Simulation summary

crystal  symmetry  case  method  result
TaNbP2  P4/mmm  -  optB88-vdW  density of states within about 0.2 eV of the Fermi level 0.738 states/eV per atom
Heusler TiPd2Al  Fm-3m  -  LDA  density of states within about 0.2 eV of the Fermi level 0.842 states/eV per atom; mean Fermi velocity 3.003 10⁵ m/s
hexagonal close-packed Re  -  under 6 GPa pressure  PBE  density of states within about 0.2 eV of the Fermi level 0.856 states/eV per atom; mean Fermi velocity 5.470 10⁵ m/s
fcc Pd  -  under 20 GPa pressure  LDA  density of states within about 0.2 eV of the Fermi level 1.921 states/eV per atom; mean Fermi velocity 3.278 10⁵ m/s
cubic CaNiH3  #221  -  PBEsol  density of states within about 0.2 eV of the Fermi level 0.166 states/eV per atom
trigonal IrRhAg2  #156  -  WC  density of states within about 0.2 eV of the Fermi level 0.892 states/eV per atom; mean Fermi velocity 3.940 10⁵ m/s
Ti2CSn MAX phase  -  uniaxially strained by -1% along [0001]  r2SCAN  density of states within about 0.2 eV of the Fermi level 0.427 states/eV per atom; energy relative to the unstrained cell 1.185 meV/atom; uniaxial stress, positive in tension -2.561 GPa
cubic AgCuAl  #216  -  rev-vdW-DF2  density of states within about 0.2 eV of the Fermi level 0.398 states/eV per atom; mean Fermi velocity 11.18 10⁵ m/s